First-principles data

According to MACE-MPA-0 (machine-learned potential), ZrWGa₆ (space group C2/m, monoclinic) (biaxially strained by -2% in the (010) plane) has a volume of 15.8 Å³ per atom.
According to LDA, HfTiZr₂O₈ (space group P-42m, tetragonal) (under uniaxial strain of -1% in the [001] direction) has an energy relative to the unstrained cell of 1.180 meV/atom and a uniaxial stress, positive in tension of -3.644 GPa.
According to EAM (force field), Co₂Cu₃ (space group R-3m, rhombohedral) has a lowest optical phonon at the zone centre (negative if imaginary) of 66.66 cm⁻¹.
According to HSE03, SnZnO₂ (space group P-6m2, hexagonal) has a theoretical band gap of 0.00 eV.
At the r2SCAN level, YRu₂P₂ (space group I4/mmm, tetragonal) (under uniaxial strain of +2% in the [001] direction) shows a mean transverse strain of -0.366 %.
At the SevenNet-l3i5+D3(BJ) (machine-learned potential) level, Ga₄TeSe₃ (space group P3m1, trigonal) shows a formation energy of -0.48 eV per atom.
According to r2SCAN, Ba₂ScNbO₆ (space group P4/mmm, tetragonal) (remark: doubtful) has a hole mass (harmonic mean over directions) of 1.651 m_e.
At the PBE level, argutite (germanium dioxide) (under uniaxial strain of -4.5% in the [001] direction, other dimensions fixed) (remark: doubtful) shows a mean distance to the nearest neighbour of 1.846 Å and a shortest distance from Ge to its first shell of neighbours of 1.846 Å.
According to PBEsol, Li4AuCuSb2 (space group R3m) has a lowest optical phonon at the zone centre (negative if imaginary) of 41.07 cm⁻¹.
According to SevenNet-l3i5 (machine-learned potential), CdMnTe2 (space group I-42d) (remark: not the ground state) has a shear modulus (Hill average) of 11.55 GPa, a Young's modulus (Hill average) of 31.62 GPa, an energy relative to the R3m structure of -0.34 meV/atom, a Poisson's ratio (Hill average) of 0.368, a longitudinal speed of sound in a polycrystal of 3.287 km/s and a transverse speed of sound in a polycrystal of 1.501 km/s.
According to r2SCAN, MgRuP₂ (space group R3m, rhombohedral) (pressurized to 1 GPa) has a theoretical band gap of 0.00 eV.
According to PBE, ZrTa₂NbN₄ (space group Cmmm, orthorhombic) (pressurized to 3 GPa) has a volume of 11.0 Å³ per atom.